YMgNi2Sn2(10-12) (P-3m1) was studied in PET-MAD, where its adsorption energy of intact NH3 from a machine-learned potential, with geometries optimized by the same potential equals -1.05 eV.